| compound | space group | case | theory | remark | result |
|---|---|---|---|---|---|
| m-hafnium dioxide | - | pair made of W at the Hf position and an O vacancy, at the O site with 4 Hf neighbors (average distance 2.20 Å), spin moment 1 μB in the +1 charge state and 2 μB in the 0 charge state | r2SCAN meta-GGA | - | configuration coordinate displacement ΔQ for the +1/0 transition 1.93 amu^½ Å; maximum displacement of any atom between the q = +1 and q = 0 geometries 0.09 Å |
| alpha-quartz SiO2 | P3221 | Ga on Si's site next to interstitial Na, charge +1, spin 1/2, about C1 symmetry, nucleus: Si with 4 O at 1.59 to 1.70 Å, 1.7 Å from the atom with the most spin | PBEsol on HSE06 geometries | HSE06, which gave the structure, may spread the hole too far; the isotropic part lacks core polarization | isotropic hyperfine interaction with the ²⁹Si nucleus 24.4 MHz; ²⁹Si anisotropic HFCC A_aniso (A∥ = A_iso + 2A_aniso) -0.45 MHz |